| Crystal | System | Theory | Remark | Result |
|---|---|---|---|---|
| α-cristobalite SiO2(101) with a single-silanol surface concentration of 4.9 × 10¹⁴ cm⁻² | reaction O-GaMe2* + MeNH2 → O-GaMe(NHMe)* + CH4 (co-reactant's ligand exchange; following O-H* + GaMe3 → O-GaMe2* + CH4; the grafted Ga is bonded to one O and one OH of the surface), 1.63 nm² cell | r2SCAN+rVV10 | - | zero-point correction to the activation barrier (from the adsorbed state) -0.12 eV; zero-point correction to the transition-state energy (relative to the separated reactants) -0.07 eV; zero-point correction to the reaction energy (from the separated reactants to the separated products) -0.08 eV |
| hydroxylated HfO2 (monoclinic) (-111), 2.3 terminal + 2.3 bridging OH/nm^2 | reaction Co(CO)3(NO) → Co(CO)2(NO)* + CO (neutral ligand's displacement), 1.31 nm² cell | r2SCAN+rVV10 | a more strongly bound state lies off this path | zero-point correction to the activation barrier (from the adsorbed state) -0.07 eV; zero-point correction to the adsorption energy before reaction 0.03 eV |
| clean rutile TiO2(110) | reaction H2O → OH* + H* (dissociative adsorption), 1.15 nm² cell | r2SCAN+rVV10 | sensitive to the slab's thickness | zero-point correction to the activation barrier (from the adsorbed state) -0.13 eV; zero-point correction to the transition-state energy (relative to the separated reactants) -0.02 eV; zero-point correction to the adsorption energy before reaction 0.11 eV; zero-point correction to the reaction energy (from the separated reactants to the product) 0.05 eV |